Computed values

Formula; Space group; Case; Method; Remark; Axial ¹⁹³Ir hyperfine coupling b (A∥ = a + 2b) [MHz]
wurtzite ZnO; P6₃mc, No. 186; Ir_Zn center, charge +2, spin 1/2, about Cs symmetry, nucleus: Ir with 5 O at 1.92 to 2.07 Å, part of the defect and with the most spin; PBEsol on HSE06 geometries; "transition-metal guests' couplings missed their lab check; sensitive to the k-mesh; rough, as it's sensitive to the k-mesh; the orbital term is left out, and may be large; the isotropic part lacks core polarization"; -16.5